Calculated properties

## OH-covered SiO2 (101) surface (α-cristobalite model) with 4.9 (Si-O)3Si-OH groups per nm², etch step (*NH)3SiF + HF(g) + HF(g) → (*NH)2SiF2 + *NH2 + HF(g) (HF breaking the Si-N back bond, with a second HF as the proton's relay; NH in place of three of the site's O neighbours), cell area 1.63 nm²
HSE06-D3(BJ)//r2SCAN+rVV10 results
remark: not checked against measurements; a better way to the gas may need less
desorption energy of the product molecule: 0.51 eV